Calculated properties

With r2SCAN, we obtain for rhombohedral SrAs₂Sc₂O₇ (R32, No. 155) a ρ of 3.391 g/cm3, a mean nearest-neighbour (NN) spacing of 1.877 Å, a lattice parameter a of 5.501 Å, a c of 24.64 Å and a ⟨d⟩ from the As site to its 3 NNs of 1.785 Å.
Calculations on monoclinic SrGeSb₂O₈ (C2/m, No. 12) with r2SCAN yield a ρ of 5.156 g/cm3, a mean nearest-neighbour (NN) spacing of 1.923 Å, a lattice parameter a of 8.170 Å, a unit-cell edge length b of 5.651 Å, a c of 7.430 Å and a β angle of the conventional unit cell of 93.14 degrees.
Calculations on orthorhombic ZrRu₂N (Cmmm, No. 65) with r2SCAN yield a ρ of 9.121 g/cm3, a mean nearest-neighbour (NN) spacing of 2.092 Å, a lattice parameter a of 4.459 Å, a unit-cell edge length b of 7.838 Å, a c of 3.202 Å and a ⟨d⟩ from the Ru site to its 2 NNs of 2.046 Å.
With HSE06, we obtain for monoclinic GaIn₃BNP₄ (Cm, No. 8) a ρ of 4.904 g/cm3, a mean nearest-neighbour (NN) spacing of 2.139 Å, a lattice parameter a of 12.03 Å, a unit-cell edge length b of 3.798 Å, a c of 9.360 Å and a β angle of the conventional unit cell of 116.9 degrees.
Calculations on tetragonal TaRb₂FrO₄ (I4̄2m, No. 121) with HSE06 yield a ρ of 5.436 g/cm3, a mean nearest-neighbour (NN) spacing of 2.286 Å, a lattice parameter a of 6.824 Å, a c of 8.380 Å and a ⟨d⟩ from the Rb site to its 4 NNs of 2.773 Å.
With HSE06, we obtain for orthorhombic SrCa₃O₄ (Cmmm, No. 65) a ρ of 3.826 g/cm3, a mean nearest-neighbour (NN) spacing of 2.429 Å, a lattice parameter a of 6.940 Å, a unit-cell edge length b of 9.809 Å, a c of 3.466 Å and a ⟨d⟩ from the Ca site to its 6 NNs of 2.437 Å.
With r2SCAN, we obtain for rhombohedral PdAu₅ (R32, No. 155) a ρ of 17.67 g/cm3, a mean nearest-neighbour (NN) spacing of 2.855 Å, a lattice parameter a of 4.952 Å, a c of 14.49 Å and a ⟨d⟩ from the Au site to its 12 NNs of 2.892 Å.
Calculations on monoclinic scandium orthoniobate (C2/m, No. 12) with r2SCAN yield a ρ of 4.059 g/cm3, a mean nearest-neighbour (NN) spacing of 1.931 Å, a lattice parameter a of 12.89 Å, a unit-cell edge length b of 3.905 Å, a c of 6.864 Å and a β angle of the conventional unit cell of 107.1 degrees.
Calculations on tetragonal GaAlN₂ (P4/mmm, No. 123) (1/1 superlattice) with r2SCAN yield a ρ of 5.851 g/cm3, a mean nearest-neighbour (NN) spacing of 2.068 Å, a lattice parameter a of 2.924 Å, a c of 4.140 Å, an average distance from Al to its 6 nearest neighbors of 2.068 Å and an average distance from Ga to its 6 nearest neighbors of 2.068 Å.
With PBEsol, we obtain for monoclinic H₄CuO₂Br₂ (C2/m, No. 12) (remark: not the ground state) a ρ of 3.164 g/cm3, a mean nearest-neighbour (NN) spacing of 1.373 Å, a lattice parameter a of 9.034 Å, a unit-cell edge length b of 8.287 Å, a c of 3.932 Å and a β angle of the conventional unit cell of 112.3 degrees.
Calculations on trigonal V₂TaN₃ (P31m, No. 157) with r2SCAN yield a ρ of 7.907 g/cm3, a mean nearest-neighbour (NN) spacing of 1.888 Å, a lattice parameter a of 5.287 Å, a c of 5.636 Å and a ⟨d⟩ from the V site to its 4 NNs of 1.928 Å.
Calculations on monoclinic Au₃AgLi₄Se₄ (C2/m, No. 12) with PBEsol yield a ρ of 6.815 g/cm3, a mean nearest-neighbour (NN) spacing of 2.469 Å, a lattice parameter a of 12.42 Å, a unit-cell edge length b of 7.291 Å, a c of 6.474 Å and a β angle of the conventional unit cell of 120.0 degrees.
Calculations on TiGa (Cmcm) with r2SCAN yield a ρ of 6.137 g/cm3, a mean nearest-neighbour (NN) spacing of 2.588 Å, a lattice parameter a of 3.144 Å, a unit-cell edge length b of 10.21 Å, a c of 3.963 Å and a shortest interatomic distance involving Ga of 2.521 Å.
With PBEsol, we obtain for tetragonal TlCuGeS₄ (I4̄, No. 82) a ρ of 4.964 g/cm3, a mean nearest-neighbour (NN) spacing of 2.290 Å, a lattice parameter a of 5.599 Å, a c of 10.01 Å and a ⟨d⟩ from the Tl site to its 4 NNs of 2.564 Å.
Calculations on tetragonal Ti₅SiMo₂Ru₄ (I4/mmm, No. 139) with r2SCAN yield a ρ of 8.271 g/cm3, a mean nearest-neighbour (NN) spacing of 2.640 Å, a lattice parameter a of 4.306 Å, a c of 18.70 Å, an average distance from Ti to its 8 nearest neighbors of 2.666 Å and an average distance from Si to its 8 nearest neighbors of 2.620 Å.
Calculations on AgSn2 (Pnnm) with PBEsol yield a ρ of 7.696 g/cm3, a mean nearest-neighbour (NN) spacing of 2.727 Å, a lattice parameter a of 4.633 Å, a unit-cell edge length b of 7.343 Å, a c of 4.379 Å and a ⟨d⟩ from the Ag site to its 6 NNs of 2.782 Å.
With r2SCAN, we obtain for monoclinic LaBa₂AsO₆ (C2/m, No. 12) a ρ of 6.524 g/cm3, a mean nearest-neighbour (NN) spacing of 2.131 Å, a lattice parameter a of 10.30 Å, a unit-cell edge length b of 5.947 Å, a c of 5.947 Å and a β angle of the conventional unit cell of 125.3 degrees.
With r2SCAN, we obtain for cubic AuPdCa₂ (Fm3̄m, No. 225) (biaxially strained by -1% in the (110) plane) a ρ of 7.145 g/cm3, a mean nearest-neighbour (NN) spacing of 3.050 Å, a d_min(Ca–first shell) of 3.048 Å, a longest Ca bond length in the first coordination shell of 3.093 Å and a strain along the (110) plane normal of 0.918 %.
With r2SCAN, we obtain for cubic NbWTa₂ (F4̄3m, No. 216) a ρ of 15.23 g/cm3, a mean nearest-neighbour (NN) spacing of 2.828 Å, a lattice parameter a of 6.531 Å and a ⟨d⟩ from the Nb site to its 8 NNs of 2.828 Å.
With r2SCAN, we obtain for orthorhombic SnHgAg₂S₂Te₂ (Fmm2, No. 42) a ρ of 6.083 g/cm3, a mean nearest-neighbour (NN) spacing of 2.583 Å, a lattice parameter a of 8.488 Å, a unit-cell edge length b of 8.903 Å, a c of 12.35 Å and an average distance from Te to its 4 nearest neighbors of 2.791 Å.
With r2SCAN, we obtain for rhombohedral Hg₃S₂Se (R3m, No. 160) a ρ of 7.580 g/cm3, a mean nearest-neighbour (NN) spacing of 2.584 Å, a lattice parameter a of 4.250 Å, a c of 31.29 Å and a ⟨d⟩ from the Hg site to its 4 NNs of 2.605 Å.
With PBEsol, we obtain for orthorhombic Zn₃Rh₆Nb₂Hf (Immm, No. 71) a ρ of 11.19 g/cm3, a mean nearest-neighbour (NN) spacing of 2.647 Å, a lattice parameter a of 4.386 Å, a unit-cell edge length b of 6.057 Å, a c of 13.16 Å and an average distance from Hf to its 8 nearest neighbors of 2.697 Å.
Calculations on Mg3GeO (Imma) with r2SCAN yield a ρ of 3.621 g/cm3, a mean nearest-neighbour (NN) spacing of 2.250 Å, a lattice parameter a of 5.933 Å, a unit-cell edge length b of 8.394 Å, a c of 5.950 Å and an average distance from Mg to its 2 nearest neighbors of 2.103 Å.
Calculations on triclinic PbB₂ZrSO₅ (P1, No. 1) with r2SCAN yield a ρ of 5.109 g/cm3, a mean nearest-neighbour (NN) spacing of 1.596 Å, a lattice parameter a of 5.154 Å, a unit-cell edge length b of 5.298 Å, a c of 6.293 Å and an average distance between each O atom and its closest neighbour of 1.368 Å.